Relaxed structures from a DFT study of Al on Ge's site at the perfect screw dislocation in Ge (Fd-3m)

They can include metastable forms and reference structures, such as a clean host or a free molecule. Learned potentials proposed many of the starting structures, and made any amorphous part.

The defect in the dipole's cell (AlGe575, charge +1), relaxed in r2SCAN:
576
Lattice="21.2816 -19.7002 2.0054 20.7081 19.7002 -2.014 0 0 16.0607" pbc="T T T"
Ge 30.174 10.251 -1.004
Ge 27.838 9.48 -0.779
Ge 13.865 6.902 -0.666
Ge 13.871 9.362 -0.733
Ge 25.525 6.194 -0.57
Ge 16.187 10.205 -0.594
Ge 23.175 10.285 -0.577
Ge 16.184 12.668 -0.56
Ge 25.486 13.591 -0.615
Ge 18.553 6.138 -0.499
Ge 20.867 6.981 -0.488
Ge 20.856 9.444 -0.535
Ge 23.166 12.75 -0.524
Ge 18.498 13.51 -0.484
Ge 18.586 3.677 -0.348
Ge 18.472 15.972 -0.342
Ge 20.778 16.824 -0.322
Ge 20.717 19.282 -0.057
Ge 14.188 -0.474 0.047
Ge 16.446 0.377 -0.035
Ge 40.814 0.399 -0.01
Ge 5.837 0.472 0.081
Ge 30.071 0.544 0.277
Ge 25.76 -3.661 0.409
Ge 14.114 -2.94 0.376
Ge 5.713 2.921 0.372
Ge 36.069 3.603 0.414
Ge 33.759 2.713 0.522
Ge 28.08 -2.819 0.553
Ge 8.045 3.672 0.627
Ge 11.826 -6.297 0.749
Ge 11.834 -3.876 0.668
Ge 8.044 6.151 0.73
Ge 30.462 -6.979 0.863
Ge 31.355 6.968 0.88
Ge 10.36 9.418 1.004
Ge 31.359 9.43 0.952
Ge 9.471 -6.987 1.082
Ge 10.359 6.951 1.087
Ge 32.77 -6.174 1.217
Ge 29.001 6.275 1.211
Ge 12.696 10.193 1.229
Ge 32.801 -3.7 1.315
Ge 28.995 3.855 1.292
Ge 26.678 10.289 1.279
Ge 26.673 12.759 1.341
Ge 7.063 -2.774 1.435
Ge 12.75 2.798 1.399
Ge 15.049 6.106 1.389
Ge 24.359 7.01 1.449
Ge 17.361 9.401 1.43
Ge 24.35 9.473 1.413
Ge 15.015 13.481 1.44
Ge 35.119 -2.923 1.548
Ge 15.069 3.642 1.545
Ge 22.043 6.169 1.527
Ge 17.369 6.939 1.482
Ge 19.677 10.243 1.472
Ge 19.666 12.705 1.518
Ge 21.98 13.547 1.507
Ge 4.748 -3.639 1.557
Ge 26.714 2.919 1.583
Ge 10.753 -0.568 1.675
Ge 19.762 2.857 1.695
Ge 22.069 3.706 1.671
Ge 21.949 16.007 1.656
Al 34.962 -0.48 1.887
Ge 26.639 0.454 1.913
Ge 17.541 -0.452 2.033
Ge 24.382 -0.398 1.992
Ge 2.289 0.439 1.983
Ge 12.969 0.37 1.962
Ge 19.843 0.4 1.98
Ge 37.283 0.368 1.997
Ge 6.973 -0.339 2.111
Ge 20.04 -16.843 2.28
Ge 22.343 -15.985 2.295
Ge 22.242 -3.697 2.303
Ge 17.596 -2.913 2.28
Ge 24.548 -2.845 2.347
Ge 22.323 -13.525 2.437
Ge 19.958 -7 2.443
Ge 15.288 -3.755 2.385
Ge 37.279 2.812 2.367
Ge 4.542 3.742 2.385
Ge 17.653 -12.772 2.483
Ge 24.637 -12.684 2.511
Ge 17.649 -10.307 2.535
Ge 24.638 -10.221 2.546
Ge 19.967 -9.463 2.489
Ge 15.302 -6.215 2.528
Ge 22.273 -6.158 2.452
Ge 15.334 -13.624 2.578
Ge 26.963 -6.918 2.618
Ge 10.623 -2.893 2.614
Ge 12.987 -9.501 2.74
Ge 26.954 -9.378 2.684
Ge 12.988 -7.048 2.744
Ge 29.33 -3.647 2.687
Ge 32.561 3.63 2.659
Ge 29.301 -6.122 2.808
Ge 9.199 3.008 2.761
Ge 32.546 6.1 2.806
Ge 30.114 0.587 2.931
Ge 9.102 0.599 3.046
Ge 30.177 10.264 3.017
Ge 33.982 -7.052 3.223
Ge 8.299 -6.13 3.16
Ge 30.206 2.999 3.211
Ge 11.547 6.113 3.164
Ge 8.312 -3.655 3.28
Ge 31.644 -2.875 3.341
Ge 11.55 3.642 3.311
Ge 27.849 7.017 3.282
Ge 13.864 9.396 3.288
Ge 27.845 9.479 3.267
Ge 13.871 6.929 3.356
Ge 16.19 10.208 3.423
Ge 23.171 10.277 3.435
Ge 25.482 13.578 3.388
Ge 18.546 6.13 3.514
Ge 25.526 6.2 3.454
Ge 20.862 6.974 3.523
Ge 20.853 9.437 3.477
Ge 16.182 12.667 3.455
Ge 23.164 12.74 3.487
Ge 18.493 13.517 3.532
Ge 36.272 -3.762 3.558
Ge 3.543 -2.836 3.624
Ge 16.262 2.817 3.611
Ge 25.546 3.74 3.585
Ge 38.577 -2.906 3.683
Ge 23.24 2.893 3.701
Ge 18.574 3.667 3.663
Ge 18.466 15.981 3.671
Ge 20.772 16.827 3.698
Ge 38.543 -0.439 3.927
Ge 27.981 -0.344 3.86
Ge 3.379 -0.391 3.982
Ge 21.008 -0.421 4.018
Ge 16.308 0.368 3.988
Ge 23.29 0.437 3.988
Ge 33.975 0.419 4.004
Ge 40.84 0.399 3.994
Ge 20.702 19.283 3.989
Ge 13.987 -0.489 4.097
Ge 5.636 0.46 4.062
Ge 23.521 -16.806 4.277
Ge 18.865 -16.018 4.321
Ge 18.768 -3.73 4.304
Ge 21.074 -2.879 4.28
Ge 31.777 -0.551 4.318
Ge 18.792 -6.191 4.445
Ge 25.754 -3.639 4.419
Ge 14.111 -2.94 4.39
Ge 5.711 2.924 4.389
Ge 36.065 3.64 4.426
Ge 18.842 -13.56 4.469
Ge 25.809 -13.501 4.521
Ge 21.155 -12.715 4.455
Ge 21.148 -10.254 4.499
Ge 23.465 -9.414 4.539
Ge 16.478 -7.03 4.523
Ge 23.46 -6.95 4.485
Ge 28.071 -2.78 4.533
Ge 14.167 -12.794 4.631
Ge 16.48 -9.493 4.558
Ge 25.779 -6.108 4.58
Ge 11.778 -3.689 4.644
Ge 33.739 2.805 4.599
Ge 28.129 -12.684 4.694
Ge 14.166 -10.336 4.698
Ge 28.132 -10.227 4.707
Ge 7.989 3.861 4.682
Ge 11.782 -6.17 4.751
Ge 8.001 6.28 4.761
Ge 30.472 -6.984 4.884
Ge 31.361 6.947 4.883
Ge 30.46 -9.445 4.96
Ge 10.365 9.429 5.02
Ge 31.357 9.415 4.961
Ge 9.465 -6.968 5.109
Ge 10.355 6.968 5.095
Ge 32.825 -6.292 5.217
Ge 29.045 6.147 5.24
Ge 32.837 -3.87 5.292
Ge 29.05 3.667 5.341
Ge 12.694 10.209 5.272
Ge 26.66 10.314 5.293
Ge 7.073 -2.816 5.416
Ge 12.761 2.759 5.447
Ge 15.048 6.089 5.402
Ge 17.363 9.395 5.444
Ge 24.344 9.472 5.429
Ge 26.657 12.771 5.36
Ge 22.035 6.172 5.541
Ge 17.368 6.931 5.5
Ge 24.35 7.01 5.465
Ge 19.68 10.241 5.485
Ge 19.672 12.705 5.529
Ge 15.015 13.487 5.455
Ge 21.988 13.55 5.519
Ge 4.754 -3.66 5.558
Ge 35.114 -2.924 5.575
Ge 26.717 2.919 5.598
Ge 15.077 3.62 5.565
Ge 9.068 0.551 5.688
Ge 19.754 2.858 5.705
Ge 22.061 3.71 5.683
Ge 21.959 16.013 5.666
Ge 35.163 -0.452 5.923
Ge 26.839 0.468 5.888
Ge 17.536 -0.457 5.999
Ge 6.854 -0.388 5.976
Ge 24.519 -0.389 5.998
Ge 19.82 0.4 5.968
Ge 37.434 0.37 6
Ge 12.85 0.323 6.127
Ge 2.291 0.437 6.055
Ge 20.049 -16.843 6.288
Ge 22.351 -15.994 6.308
Ge 22.254 -3.686 6.322
Ge 17.588 -2.914 6.286
Ge 15.282 -3.76 6.403
Ge 24.567 -2.837 6.371
Ge 37.275 2.815 6.364
Ge 4.54 3.742 6.399
Ge 22.33 -13.532 6.451
Ge 17.659 -12.757 6.499
Ge 24.643 -12.69 6.526
Ge 19.972 -9.454 6.507
Ge 19.965 -6.992 6.463
Ge 15.301 -6.221 6.534
Ge 22.281 -6.149 6.47
Ge 15.343 -13.6 6.604
Ge 17.654 -10.295 6.553
Ge 24.637 -10.23 6.56
Ge 26.955 -6.95 6.626
Ge 9.198 2.876 6.628
Ge 12.98 -9.501 6.724
Ge 26.961 -9.416 6.693
Ge 12.979 -7.039 6.708
Ge 29.276 -3.664 6.67
Ge 32.509 3.647 6.717
Ge 29.278 -6.134 6.816
Ge 10.625 -3.022 6.777
Ge 32.524 6.117 6.839
Ge 31.71 -0.622 6.951
Ge 30.175 10.25 7.026
Ge 10.721 -0.612 7.061
Ge 8.278 -6.127 7.186
Ge 31.627 -3.032 7.22
Ge 11.527 6.108 7.171
Ge 27.839 7.027 7.246
Ge 33.977 -7.033 7.288
Ge 8.273 -3.657 7.329
Ge 11.509 3.634 7.294
Ge 13.871 9.361 7.296
Ge 27.839 9.479 7.251
Ge 30.199 2.876 7.375
Ge 13.865 6.902 7.363
Ge 16.187 10.205 7.434
Ge 25.487 13.59 7.415
Ge 18.555 6.135 7.531
Ge 25.525 6.194 7.46
Ge 20.868 6.981 7.542
Ge 20.857 9.444 7.495
Ge 23.175 10.285 7.452
Ge 16.185 12.669 7.467
Ge 23.167 12.749 7.506
Ge 18.499 13.508 7.545
Ge 36.276 -3.752 7.583
Ge 3.565 -2.839 7.629
Ge 16.28 2.825 7.637
Ge 25.541 3.734 7.603
Ge 38.58 -2.909 7.709
Ge 23.232 2.893 7.707
Ge 18.587 3.675 7.682
Ge 18.474 15.97 7.688
Ge 20.78 16.823 7.708
Ge 33.841 0.312 7.886
Ge 38.526 -0.454 8.001
Ge 3.522 -0.391 8.006
Ge 20.984 -0.42 8.006
Ge 27.853 -0.39 8.023
Ge 16.446 0.377 7.995
Ge 23.287 0.433 7.953
Ge 40.808 0.402 8.028
Ge 20.714 19.28 7.975
Ge 14.188 -0.475 8.077
Ge 5.839 0.473 8.112
Ge 23.516 -16.804 8.304
Ge 18.868 -16.025 8.329
Ge 18.76 -3.725 8.316
Ge 21.066 -2.877 8.291
Ge 30.066 0.551 8.315
Ge 25.757 -3.662 8.438
Ge 14.114 -2.94 8.406
Ge 5.714 2.922 8.403
Ge 36.069 3.616 8.432
Ge 18.842 -13.565 8.48
Ge 25.811 -13.499 8.546
Ge 21.154 -12.721 8.465
Ge 21.147 -10.26 8.512
Ge 16.468 -7.029 8.54
Ge 23.457 -6.959 8.501
Ge 18.784 -6.188 8.459
Ge 14.151 -12.778 8.65
Ge 16.475 -9.492 8.575
Ge 23.463 -9.42 8.552
Ge 25.776 -6.125 8.593
Ge 28.076 -2.819 8.582
Ge 33.754 2.751 8.561
Ge 14.148 -10.309 8.712
Ge 11.834 -3.876 8.698
Ge 8.045 3.672 8.658
Ge 28.123 -12.664 8.76
Ge 28.128 -10.211 8.753
Ge 11.826 -6.297 8.78
Ge 8.045 6.151 8.761
Ge 30.466 -6.972 8.895
Ge 31.353 6.972 8.913
Ge 30.464 -9.439 8.977
Ge 10.36 9.419 9.035
Ge 31.358 9.433 8.985
Ge 9.471 -6.988 9.113
Ge 10.359 6.951 9.117
Ge 32.782 -6.176 9.25
Ge 28.999 6.277 9.242
Ge 32.78 -3.699 9.349
Ge 28.993 3.857 9.323
Ge 12.697 10.19 9.259
Ge 26.678 10.289 9.31
Ge 12.75 2.798 9.429
Ge 15.049 6.105 9.419
Ge 24.35 9.473 9.443
Ge 26.674 12.759 9.371
Ge 7.064 -2.774 9.464
Ge 17.37 6.937 9.511
Ge 24.359 7.01 9.479
Ge 17.362 9.398 9.457
Ge 19.677 10.242 9.502
Ge 19.667 12.704 9.549
Ge 15.014 13.48 9.465
Ge 21.981 13.546 9.536
Ge 4.749 -3.64 9.587
Ge 35.11 -2.945 9.604
Ge 26.713 2.919 9.613
Ge 15.069 3.641 9.575
Ge 22.043 6.169 9.557
Ge 10.755 -0.568 9.705
Ge 19.762 2.857 9.726
Ge 22.069 3.706 9.702
Ge 21.95 16.006 9.687
Ge 34.981 -0.496 9.906
Ge 26.638 0.453 9.941
Ge 24.38 -0.398 10.022
Ge 2.288 0.439 10.013
Ge 12.971 0.369 9.992
Ge 19.843 0.4 10.011
Ge 37.3 0.366 10.017
Ge 17.541 -0.452 10.064
Ge 6.976 -0.339 10.141
Ge 20.038 -16.841 10.308
Ge 22.343 -15.985 10.326
Ge 22.241 -3.697 10.333
Ge 17.596 -2.912 10.311
Ge 15.288 -3.754 10.416
Ge 24.547 -2.845 10.378
Ge 37.252 2.817 10.392
Ge 4.541 3.741 10.416
Ge 22.322 -13.525 10.468
Ge 17.655 -12.77 10.511
Ge 24.636 -12.685 10.542
Ge 19.967 -9.463 10.52
Ge 19.958 -7 10.474
Ge 22.272 -6.158 10.482
Ge 15.335 -13.613 10.607
Ge 17.649 -10.305 10.566
Ge 24.636 -10.223 10.576
Ge 26.96 -6.922 10.648
Ge 15.302 -6.215 10.559
Ge 10.624 -2.894 10.645
Ge 26.953 -9.38 10.715
Ge 29.316 -3.655 10.717
Ge 32.554 3.635 10.696
Ge 12.987 -9.499 10.771
Ge 12.988 -7.047 10.775
Ge 29.297 -6.128 10.84
Ge 9.199 3.008 10.791
Ge 32.546 6.106 10.839
Ge 30.101 0.594 10.946
Ge 30.176 10.268 11.048
Ge 9.104 0.599 11.076
Ge 8.299 -6.13 11.191
Ge 30.201 3.002 11.245
Ge 11.548 6.113 11.194
Ge 33.982 -7.057 11.258
Ge 8.313 -3.655 11.31
Ge 11.551 3.642 11.341
Ge 27.848 7.019 11.313
Ge 13.864 9.395 11.319
Ge 27.845 9.48 11.298
Ge 31.629 -2.901 11.375
Ge 13.871 6.929 11.386
Ge 16.19 10.205 11.448
Ge 25.482 13.579 11.418
Ge 18.545 6.131 11.544
Ge 25.525 6.201 11.484
Ge 20.853 9.437 11.508
Ge 23.171 10.277 11.466
Ge 16.183 12.663 11.481
Ge 23.163 12.74 11.518
Ge 36.279 -3.76 11.615
Ge 16.262 2.818 11.642
Ge 25.546 3.741 11.617
Ge 20.862 6.974 11.553
Ge 18.493 13.516 11.563
Ge 38.586 -2.914 11.718
Ge 3.544 -2.836 11.653
Ge 23.24 2.894 11.732
Ge 18.574 3.667 11.693
Ge 18.467 15.979 11.713
Ge 20.773 16.826 11.728
Ge 27.978 -0.344 11.891
Ge 38.527 -0.455 11.978
Ge 3.382 -0.391 12.01
Ge 21.008 -0.421 12.049
Ge 16.308 0.369 12.018
Ge 23.291 0.437 12.018
Ge 33.97 0.359 12.037
Ge 40.829 0.397 12.019
Ge 20.702 19.282 12.014
Ge 13.988 -0.489 12.128
Ge 5.638 0.46 12.09
Ge 23.52 -16.807 12.308
Ge 18.768 -3.73 12.335
Ge 21.074 -2.878 12.311
Ge 31.75 -0.576 12.306
Ge 18.857 -16.034 12.35
Ge 25.751 -3.64 12.449
Ge 14.112 -2.939 12.42
Ge 5.711 2.923 12.419
Ge 18.833 -13.571 12.499
Ge 21.148 -12.724 12.485
Ge 21.143 -10.26 12.529
Ge 23.458 -6.953 12.515
Ge 18.792 -6.191 12.475
Ge 36.065 3.634 12.467
Ge 25.808 -13.502 12.552
Ge 16.481 -9.493 12.589
Ge 23.462 -9.418 12.569
Ge 16.478 -7.03 12.554
Ge 25.777 -6.109 12.611
Ge 28.068 -2.781 12.568
Ge 33.747 2.788 12.612
Ge 14.167 -12.793 12.662
Ge 28.128 -12.686 12.724
Ge 14.165 -10.335 12.729
Ge 28.13 -10.228 12.738
Ge 11.778 -3.688 12.675
Ge 7.989 3.86 12.712
Ge 11.782 -6.169 12.782
Ge 8.001 6.28 12.791
Ge 30.469 -6.987 12.916
Ge 31.36 6.951 12.914
Ge 30.459 -9.448 12.991
Ge 31.356 9.418 12.991
Ge 9.465 -6.966 13.139
Ge 10.355 6.967 13.125
Ge 10.364 9.427 13.051
Ge 32.822 -6.297 13.25
Ge 32.835 -3.877 13.329
Ge 29.044 6.149 13.27
Ge 12.693 10.208 13.303
Ge 26.659 10.314 13.324
Ge 7.073 -2.815 13.446
Ge 29.053 3.669 13.377
Ge 15.048 6.09 13.433
Ge 26.656 12.772 13.391
Ge 12.761 2.759 13.477
Ge 17.368 6.933 13.529
Ge 24.349 7.01 13.496
Ge 17.361 9.398 13.474
Ge 24.344 9.472 13.46
Ge 19.68 10.241 13.516
Ge 15.019 13.473 13.479
Ge 21.987 13.55 13.549
Ge 4.754 -3.66 13.588
Ge 35.115 -2.942 13.625
Ge 26.718 2.919 13.629
Ge 15.077 3.62 13.595
Ge 22.034 6.172 13.572
Ge 19.671 12.705 13.56
Ge 9.068 0.551 13.718
Ge 19.754 2.859 13.736
Ge 22.06 3.711 13.713
Ge 21.959 16.013 13.698
Ge 26.84 0.469 13.921
Ge 17.537 -0.456 14.029
Ge 35.163 -0.475 13.966
Ge 6.853 -0.387 14.006
Ge 24.52 -0.389 14.029
Ge 19.82 0.401 13.999
Ge 2.291 0.436 14.078
Ge 37.43 0.36 14.053
Ge 12.85 0.324 14.157
Ge 20.043 -16.847 14.321
Ge 22.348 -15.997 14.338
Ge 17.588 -2.913 14.317
Ge 15.282 -3.76 14.434
Ge 22.254 -3.687 14.353
Ge 24.567 -2.837 14.403
Ge 37.273 2.808 14.404
Ge 4.539 3.74 14.429
Ge 22.326 -13.535 14.481
Ge 17.657 -12.762 14.532
Ge 19.97 -9.456 14.538
Ge 19.964 -6.993 14.493
Ge 22.281 -6.15 14.5
Ge 15.339 -13.603 14.636
Ge 24.64 -12.692 14.556
Ge 17.653 -10.298 14.583
Ge 24.635 -10.232 14.591
Ge 15.301 -6.221 14.565
Ge 26.959 -9.417 14.723
Ge 12.979 -7.038 14.739
Ge 26.953 -6.951 14.656
Ge 29.279 -3.664 14.702
Ge 9.198 2.876 14.658
Ge 12.98 -9.5 14.755
Ge 29.275 -6.136 14.848
Ge 10.625 -3.022 14.807
Ge 32.52 3.636 14.751
Ge 31.703 -0.612 14.931
Ge 32.523 6.111 14.862
Ge 10.721 -0.612 15.092
Ge 8.277 -6.125 15.216
Ge 11.527 6.108 15.202
Ge 33.977 -7.034 15.322
Ge 31.628 -3.023 15.251
Ge 11.509 3.634 15.324
Ge 27.839 7.028 15.277
Ge 8.273 -3.656 15.359
Ge 30.207 2.873 15.407
Ge 36.277 -3.779 15.63
Ge 25.541 3.735 15.634
Ge 38.574 -2.904 15.743
Ge 3.564 -2.84 15.66
Ge 16.28 2.825 15.668
Ge 23.232 2.893 15.737
Ge 33.797 0.255 15.909
Ge 3.519 -0.391 16.034
Ge 20.985 -0.42 16.037
Ge 23.288 0.433 15.984
Ge 27.854 -0.389 16.057
Ge 38.535 -0.447 16.06
Ge 23.515 -16.806 16.333
Ge 18.76 -3.725 16.346
Ge 21.067 -2.877 16.321
Ge 18.866 -16.029 16.363
Ge 18.84 -13.568 16.513
Ge 21.152 -12.723 16.496
Ge 21.146 -10.261 16.543
Ge 23.457 -6.959 16.531
Ge 18.784 -6.188 16.49
Ge 25.809 -13.502 16.576
Ge 16.474 -9.493 16.606
Ge 23.463 -9.42 16.583
Ge 16.468 -7.029 16.57
Ge 25.777 -6.125 16.623
Ge 14.15 -12.783 16.684
Ge 14.148 -10.312 16.743
Ge 28.121 -12.667 16.79
Ge 28.126 -10.215 16.783
Ge 30.46 -9.444 17.008
